With DFT (PBEsol), we obtain for tetragonal SrCrPO2 (space group P4/mmm) (at 4 GPa) an electronic DOS in a window of about ±0.2 eV centered on the Fermi energy of 0.600 states/eV per atom.